ordered Mg₀.₅Zn₀.₅Se₀.₇₅S₀.₂₅ in Pc was studied in DFT-HSE06, where its MgZnS₂–MgZnSe₂ mixing energy (Pna21 endmembers as reference) equals 2.003 meV per atom.
Within DFT (LDA), ordered Mg₀.₅Zn₀.₅Se₀.₅S₀.₅ in Pna2₁ is found to have a MgZnS₂–MgZnSe₂ mixing energy (Pna21 endmembers as reference) of 0.182 meV per atom.